First-principles data

- PdSb2 [Pnnm, #58], [010] axis strained uniaxially by -1.2%: WC mean density of states in a window of roughly ±0.2 eV centred on EF 0.383 states/eV per atom, energy relative to the unstrained structure 1.245 meV atom⁻¹, applied uniaxial stress (σ > 0 for tension) -1.572 GPa
- NiPtAl2 [P4/mmm, #123], [001] axis strained uniaxially by +0.8%: rVV10 mean density of states in a window of roughly ±0.2 eV centred on EF 0.448 states/eV per atom, ⟨vF⟩ 6.252 10⁵ m/s, energy relative to the unstrained structure 0.258 meV atom⁻¹, applied uniaxial stress (σ > 0 for tension) 0.577 GPa
- Hf2NiGa [P4/mmm, #123]: PBEsol+SOC mean density of states in a window of roughly ±0.2 eV centred on EF 0.836 states/eV per atom
- Ti3Al [I4/mmm, #139], in the unit cell of Ti3In: DFT-LDA mean density of states in a window of roughly ±0.2 eV centred on EF 1.096 states/eV per atom, ⟨vF⟩ 2.097 10⁵ m/s